Computed values

formula; case; theory; remark; result
β-Si3N4(0001) with 6.0 F and 6.0 NH per nm²; ligand transfer F* + BCl3 → Cl* + BFCl2, which hands Cl to a top Si atom (originally bonded to 3 N and 1 F), 1.50 nm² cell; ωB97M-V//r²SCAN+rVV10; not checked against measurements; "adsorption energy E_ads prior to reaction, with negative values for exothermic adsorption -0.41 eV; ΔE_rxn (separated reactants → separated products) -0.01 eV; ΔE_rxn (separated reactants → adsorbed products, before desorption) -0.31 eV; desorption energy (E_des) of the gas-phase product 0.30 eV"
(2×1) phase of H-covered Si(001); "reaction SiCl4(g) + H* → SiCl3* + HCl(g) (exchange with a surface group; the two bonds swap partners) at a surface Ge atom next to Si, in-plane supercell area 2.36 nm²"; rev-vdW-DF2//r²SCAN+rVV10; not checked against measurements; "E_ads of the unreacted molecule (negative = bound) -0.29 eV; ΔE_rxn from the separated reactants to the separated products 0.20 eV"
a-Al2O3 with an areal fluorine density of 7.2×10¹⁴ cm⁻²; ligand transfer F* + Hacac → acac* + HF, which hands acac to a top Al atom (originally bonded to 2 O and 2 F), 1.11 nm² slab cell; ωB97M-V//r²SCAN+rVV10; "not checked against measurements; one patch of a glass that a learned potential made; the surface is metastable, as it has a lower form"; "adsorption energy E_ads prior to reaction, with negative values for exothermic adsorption -1.76 eV; ΔE_rxn (separated reactants → separated products) -0.61 eV; ΔE_rxn (separated reactants → adsorbed products, before desorption) -0.55 eV; desorption energy (E_des) of the gas-phase product -0.05 eV; energy of reaction from isolated reactants to desorbed products, with the surface in its most stable structure found -0.84 eV"
GaN(10-10), with one NH2 on each top Ga and one H on each top N; etch step *Ga + *NH2 + HF(g) → *Ga-F + NH3(g) (HF turning NH2 into NH3), 0.99 nm² cell; rev-vdW-DF2//r²SCAN+rVV10; not checked against measurements; "adsorption energy ΔE_ads of the unreacted species (more negative = more strongly bound) -0.58 eV; ΔE (separated reactants → separated products) -0.90 eV; ΔE (separated reactants → adsorbed products) -1.28 eV; desorption energy of the gas-phase product 0.38 eV"
α-cristobalite SiO2(101) with 4.9 single silanols per nm²; "etch step (*NH)3SiF + H2O(g) → (*NH)2SiF(OH) + *NH2 (H2O breaking the Si-N back bond; NH in place of three of the site's O neighbours), 1.63 nm² cell"; RPBE//r²SCAN+rVV10; not checked against measurements; "adsorption energy E_ads prior to reaction, with negative values for exothermic adsorption -0.37 eV; ΔE_rxn (separated reactants → product) 0.62 eV; ΔE (separated reactants → product, best site) -0.05 eV"
Si(111):H (one H per top-layer Si); reaction Si-H* + SiCl4 → Si-SiCl3* + HCl (ligand exchange on a hydrogen-ended surface), A_cell = 1.15 nm²; HSE06-D3(BJ)//r²SCAN+rVV10 with a CCSD(T) cluster correction; not checked against measurements; "binding energy of the reactant to the surface (negative if bound) -0.36 eV; ΔE_rxn (separated reactants → separated products) 0.39 eV; energy of the adsorbed products relative to the separated reactants, prior to desorption 0.19 eV; desorption energy E_des of the gaseous product 0.20 eV"
2×1-reconstructed Si(001), otherwise H-terminated; "reaction SiH2Cl2(g) → SiH2Cl* + Cl* (dissociative adsorption; SiH2Cl goes to the Si atom and Cl to the Ga atom) at the two atoms of one dimer (bare Si and bare Ga), in-plane supercell area 2.36 nm²"; HSE06-D3(BJ)//r²SCAN+rVV10 with a ωB97M-V cluster correction; not checked against measurements; "E_ads of the unreacted molecule (negative = bound) -0.53 eV; reaction energy ΔE, separated reactants → product -1.04 eV"
2×1-reconstructed clean Ge(001); "reaction Si3H8(g) → Si2H5* + SiH3* (dissociative adsorption; the two halves go to facing atoms of two dimer rows) at whichever two nearby dimer atoms give the lowest path (bare Ge and bare Ge), in-plane supercell area 2.56 nm²"; HSE06-D3(BJ)//r²SCAN+rVV10; not checked against measurements; "E_ads of the unreacted molecule (negative = bound) -0.92 eV; reaction energy ΔE, separated reactants → product -1.82 eV; ΔE_rxn from the separated reactants to the product, at the most favourable site found -2.38 eV"
fluorine-terminated m-HfO2(-111) with a F surface density of 18.3 nm⁻²; ligand transfer F* + Al(CH3)3 → CH3* + AlF(CH3)2, which hands CH3 to a top Hf atom (originally bonded to 5 F and 3 O), 1.31 nm² slab cell; ωB97M-V//r²SCAN+rVV10; "not checked against measurements; the starting site has a lower form; the surface is metastable, as it has a lower form"; "adsorption energy E_ads prior to reaction, with negative values for exothermic adsorption -0.82 eV; ΔE_rxn (separated reactants → separated products) 0.18 eV; ΔE_rxn (separated reactants → adsorbed products, before desorption) -1.21 eV; desorption energy (E_des) of the gas-phase product 1.39 eV"
H-precovered AlN(0001); "reaction Mg(C5H5)2(g) + H* → MgC5H5* + C5H6(g) (exchange with a surface group; the molecule's C atom bonds to the surface group's H atom, and the rest of the molecule stays on the surface) at a surface Al atom, 3/4 ML H, 1.00 nm² supercell"; HSE06-D3(BJ)//r²SCAN+rVV10; not checked against measurements; E_ads of the unreacted molecule (negative = bound) -1.96 eV
clean NiO(100) surface; "etch step *Ni + *OH + HCl(g) → *Ni-Cl + H2O(g) (HCl turning OH into H2O; once the site has reacted with 1 HCl), 1.38 nm² slab cell"; ωB97M-V//r²SCAN+rVV10; "not checked against measurements; no Hubbard U"; "adsorption energy E_ads prior to reaction, with negative values for exothermic adsorption -0.56 eV; ΔE_rxn (separated reactants → separated products) 0.18 eV; ΔE_rxn (separated reactants → adsorbed products, before desorption) 0.29 eV; desorption energy (E_des) of the gas-phase product -0.11 eV"
4H-SiC(000-1), with one F on each top C atom; etch step F2(g) → F (near the surface, with no covalent bond to it) + F (on its neighbour Si), with the surface's C-Si parted (the first reaction of F2 near the C-Si back bond of (*Si)3CF), 0.98 nm² slab cell; rev-vdW-DF2//r²SCAN+rVV10; "not checked against measurements; on the hexagonally stacked one of this polytype's two terraces"; "adsorption energy E_ads prior to reaction, with negative values for exothermic adsorption -0.07 eV; ΔE_rxn (separated reactants → product) -0.35 eV"
TiO2 (rutile, P4₂/mnm, clean (110) surface); ligand transfer O* + NbF5 → O-NbF4* + F*, which hands F to a top Ti atom (originally bonded to 5 O), 1.15 nm² slab cell; ωB97M-V//r²SCAN+rVV10; "not checked against measurements; sensitive to the slab's thickness"; "adsorption energy E_ads prior to reaction, with negative values for exothermic adsorption -2.04 eV; ΔE_rxn (separated reactants → product) -2.15 eV; ΔE (separated reactants → product, best site) -2.93 eV"
InP (001) (2x4 mixed-dimer reconstruction, otherwise clean); "reaction AsH3(g) + CH3* → AsH2* + CH4(g) (exchange with a surface group; the molecule's H atom bonds to the surface group's C atom, and the rest of the molecule stays on the surface) at a surface In atom, H on an adjacent P, 2.77 nm² surface cell"; RPBE//r²SCAN+rVV10; not checked against measurements; "E_ads of the unreacted molecule (negative = bound) 0.16 eV; ΔE_rxn from the separated reactants to the separated products -0.70 eV; ΔE_rxn from the separated reactants to the adsorbed products, prior to desorption -0.64 eV; E_des of the gaseous product -0.06 eV"
pristine GaAs(110); etch step HCl(g) → Cl (on 1 Ga) + H (on 1 As) (HCl splitting its H-Cl bond, starting over Ga and As), A_cell = 1.35 nm²; HSE06-D3(BJ)//r²SCAN+rVV10; not checked against measurements; "adsorption energy ΔE_ads of the unreacted species (more negative = more strongly bound) -0.36 eV; ΔE (separated reactants → product) -1.34 eV"